First-principles data

Q: What does PBEsol give for the clean α-MoO3(010) surface with an adsorbed Ir_3 cluster (minimum-energy configuration found, non-reacted with the surface) (remark: the same calculation in r2SCAN+rVV10 missed its lab check)?
A: The E_b/n relative to isolated adatoms (positive = attractive) is 0.51 eV, the E_f/atom, referenced to the bulk metal is 2.78 eV and the E_bind per atom, free-atom reference (positive = stable) is 5.60 eV.

Task: estimate the LAK on r2SCAN geometries result for an In atom (bonded to 5 O; 2.18 Å from the defect) at an O vacancy (charge +2; the missing O was bonded to 3 In and 1 Zn; nearest metals Zn at 2.1 Å, In at 2.2 Å, In at 2.5 Å, In at 2.7 Å and Zn at 3.4 Å) in amorphous In-Zn mixed oxide with a molar In-to-Zn ratio of 1:1 (remark: such values missed their lab check, which had only other elements; a learned potential made the glass).
Answer: ¹¹⁵In C_Q 301 MHz